Simulation summary

[r2SCAN, of the electrons alone, at long wavelengths] ScC₆As (P6₃mc, hexagonal): birefringence = 0.122, refractive index = 1.998
[r2SCAN+rVV10] Cd₂AsP (P2₁/c, monoclinic): net moment = 0.0 μB per atom
[r2SCAN] LiTi₃N₄ (Cmmm, orthorhombic): shear modulus = 192 GPa, Young's modulus = 457 GPa
[the Boltzmann equation for a metal (r2SCAN, scaled by Ziman's formula, with PBEsol's spin-orbit correction)] Zr₄WGe₃ (P3̄1m, trigonal), spin-orbit: if heavy: phonon-limited resistivity at 77 K by Ziman's formula in r2SCAN, with any correction for spin-orbit coupling = 24.41 μΩ cm